GeMn2O6 [P42/mnm]
functional: r2SCAN
spin polarisation of a current along its best direction: 0.0 %
largest altermagnetic splitting: 0.00 eV
mean altermagnetic splitting: 0.000 eV
lead of the best altermagnetic order over the best other: -7.3 meV per magnetic atom

K2MnTe2 [Ibam]
functional: r2SCAN+rVV10
spin polarisation of a current along its best direction: 0.0 %
largest altermagnetic splitting: 0.00 eV
mean altermagnetic splitting: 0.000 eV